| Crystal | Symmetry | Theory | Remark | Energy of mixing ΔE$_{mix}$ (reference states: Mn$_3$Ge$_2$ and Mn$_3$Si$_2$, both in space group R$\bar{3}$m) [meV per atom] |
|---|---|---|---|---|
| ordered Mn$_3$Si$_{0.5}$Ge$_{1.5}$ | R3m | SCAN+rVV10 | doubtful: it includes the strain energy of another functional's geometry | -2.235 |
| Mn$_3$SiGe | R$\bar{3}$m | SCAN+rVV10 | doubtful: it includes the strain energy of another functional's geometry | -6.871 |